Computed values

| compound | system | method | remark | core-level Ir 4f7/2 binding energy (from the Fermi level, calibrated to one measured line) [eV] | core-level Ir 4f7/2 binding-energy shift (relative to the substrate's own line) [eV] | initial-state part of the Ir 4f7/2 shift (relative to the substrate's own line) [eV] | final-state (screening) part of the Ir 4f7/2 shift (relative to the substrate's own line) [eV] |
|---|---|---|---|---|---|---|---|
| pristine iridium (111) substrate | surface Ir atom (bonded to 9 Ir, and to W of the adsorbate; level with the adsorbate-free surface's top heavy atom) beside intact adsorbed WCl5, surface coverage 0.98 nm⁻² | r2SCAN ΔSCF on r2SCAN+rVV10 geometries | its lab check passed, but had no case like this | 60.71 | -0.10 | -0.46 | 0.36 |